compound	case	functional	remark	result
2 Zn atoms clustered on an α-cristobalite SiO2(101) surface having 4.9 single surface hydroxyls (one OH per Si) per nm²	lowest heaped or upright form	r2SCAN+rVV10	the heaped form may be barely stable, or a saddle	smallest Zn-Zn separation within the cluster 2.95 Å; minimum distance to surface O atoms 3.50 Å; net Bader charge of the cluster 0.05 e; net spin magnetisation of the cluster by Hirshfeld partitioning 0.0 μ_B; cluster–substrate binding energy excluding the relaxation of the detached cluster (positive = bound) 0.19 eV
Zn_3 on bare Ge(100)-p(2×2) featuring buckled surface dimers, no passivation	lowest heaped or upright form	r2SCAN+rVV10	-	smallest Zn-Zn separation within the cluster 2.52 Å; minimum distance to surface Ge atoms 2.47 Å; net Bader charge of the cluster 0.54 e; net spin magnetisation of the cluster by Hirshfeld partitioning 0.0 μ_B; cluster–substrate binding energy excluding the relaxation of the detached cluster (positive = bound) 3.42 eV